Compound  Symmetry  Method  ΔHf [eV atom⁻¹]
Zr2Ta4C5  #12  DFT (r2SCAN)  -0.85
Ti2TaOs2Ag2  #139  DFT (r2SCAN)  -0.27
Zn2Ga2O5  #63  DFT (r2SCAN)  -1.83
K2Cu2HfTe4  C222  DFT (r2SCAN)  -0.85
K2Pt3Ge4  #139  r2SCAN+rVV10  -0.34
Cs2Ca4SiAs2  #164  DFT (r2SCAN)  -0.81
Na3Li3BeS4  #186  DFT (r2SCAN)  -1.35
KZn2H5  #62  DFT (r2SCAN)  -0.13
Ni2GaSi3  #20  DFT (r2SCAN)  -0.32
Ba2NiPd2PtTl2In2  #6  DFT (r2SCAN)  -0.52
Mg4Zn2As2Te3  I-4m2  r2SCAN+rVV10  -0.69
K16Mo7O29  #6  DFT (r2SCAN)  -2.19